DFT results

According to r2SCAN+rVV10, orthorhombic ScCuBaTe$_{2}$S in Cmcm, #63 has a bulk/shear modulus ratio of 1.64, a longitudinal sound velocity of 4.14 km/s, a transverse acoustic velocity of 2.40 km/s, a mean sound velocity v$_{m}$ of 2.66 km/s, a characteristic Debye temperature Θ of 268 K and a minimum lattice thermal conductivity of 0.57 W/(m·K).
According to r2SCAN+rVV10, tetragonal TiRb$_{2}$IBr$_{5}$ in I4mm, #107 has a bulk/shear modulus ratio of 1.95, a longitudinal sound velocity of 2.57 km/s, a transverse acoustic velocity of 1.42 km/s, a mean sound velocity v$_{m}$ of 1.58 km/s, a characteristic Debye temperature Θ of 147 K and a minimum lattice thermal conductivity of 0.29 W/(m·K).
At the r2SCAN+rVV10 level, C16H12CuN4O4 in C2/c shows a bulk/shear modulus ratio of 1.60, a longitudinal sound velocity of 3.43 km/s, a transverse acoustic velocity of 2.00 km/s, a mean sound velocity v$_{m}$ of 2.22 km/s, a characteristic Debye temperature Θ of 309 K and a minimum lattice thermal conductivity of 0.90 W/(m·K).
According to r2SCAN+rVV10, orthorhombic GeSCl$_{2}$ in Pnna, #52 has a bulk/shear modulus ratio of 1.35, a longitudinal sound velocity of 2.34 km/s, a transverse acoustic velocity of 1.43 km/s, a mean sound velocity v$_{m}$ of 1.58 km/s, a characteristic Debye temperature Θ of 157 K and a minimum lattice thermal conductivity of 0.32 W/(m·K).